Simulation summary

* BiSrBa (100) surface (Imm2), 10.3 Å slab: RPBE (remark: doubtful: it includes the strain energy of another functional's geometry) surface energy σ 0.25 J/m^2
* TiHfSi2 (010) surface (P21/m), 5.6 Å slab: PET-MAD-S 1.6 (machine-learned potential) surface energy σ 2.02 J/m^2
* YF3 (P-3m1), (10-10) surface, 17.0 Å film: AM05 (remark: doubtful: it includes the strain energy of another functional's geometry) surface energy σ 0.29 J/m^2
* zinc-blende ZnTe (110) surface, 4.4 Å slab: DFT-PBEsol (remark: doubtful: it includes the strain energy of another functional's geometry) surface energy σ 0.35 J/m^2 [measured: surface energy = 0.56 J/m² ((110) face, fracture energy, fracture experiments)]